Calculated properties

We ran PBEsol on BaMgAu2Zn (space group I-4m2, #119) and found that its D(E) averaged from about 0.2 eV below to about 0.2 eV above EF is 0.431 states/eV per atom, its Voigt–Reuss–Hill shear modulus is 19.57 GPa, its Young's modulus (Voigt–Reuss–Hill average) is 52.85 GPa, its elastic tensor component C11 is 78.08 GPa, its elastic tensor component C12 is 45.58 GPa and its elastic tensor component C13 is 50.71 GPa.